Formula & Symmetry & Case & Theory & Average transverse strain [%] \\
\hline
CuAlTe2 & I-42d & +1.2% uniaxial strain along [110] & PBE & -0.339 \\